DFT results

crystal	functional	remark	enthalpy change of the reaction at 298 K [kJ mol⁻¹]
gas-phase silylation WH2Cp2 + SiHCl3 → WH(SiCl3)Cp2 + H2	r2SCAN-D4//ωB97X-D3(BJ)	not checked against measurements	-61.5